PET-OMAD-S (machine-learned potential) predicts that Al2BP3 (I-4m2) has a ΔHf of -0.3 eV atom⁻¹.
PBEsol predicts that antifluorite Li2Se(111) (13.7 Å thick film) has a ⟨dNN⟩ of 2.564 Å, a film thickness (nucleus to nucleus) of 11.76 Å and a shortest interatomic distance of 2.529 Å.